Crystal; Symmetry; Functional; Result
TaVFe2; P4/mmm; DFT (r2SCAN); "reflectance (450 nm) 52 %; reflectance (550 nm) 50 %; reflectance (633 nm) 53 %; reflectance (650 nm) 54 %"
Rh₃Ni₃Sc₂; Pmmm; DFT (r2SCAN); "resistivity times mean free path along worst axis 12.2 ×10⁻¹⁶ Ω m²; spin polarisation of current -4 %"